Formula  Symmetry  Functional  Magnetization M [μB/atom]
VCrFeAl  F-43m  r2SCAN  0.50
MnFeAlSi  Pmmm  r2SCAN  0.00